Calculated properties

| formula | symmetry | method | maximum local spin moment [Bohr magnetons] | density of states within about 0.2 eV of the Fermi energy [states/eV per atom] | average v_F [10⁵ m/s] | spin polarization near E_F [%] |
|---|---|---|---|---|---|---|
| NdTlS2 | R-3m | PBEsol | 3.043 | 1.577 | 0.678 | 99.96 |